DFT results

Crystal & System & Method & Remark & Bond length Ga-C [Å] & Bond length Ga-N (to the surface) [Å] & Height above the adsorbate-free surface's top heavy atom [Å] \\
\hline
adsorbate-free β-Si3N4(10-10) & Ga atom (in CH3Ga; bonded to C, and to 2 N of the surface) of reacted GaMe3 (split into CH3Ga (on N) and 2 × CH3 (on Si)), coverage = 0.76/nm2 & r2SCAN+rVV10 & other products may be lower & 1.92 & 1.89 & 1.2 \\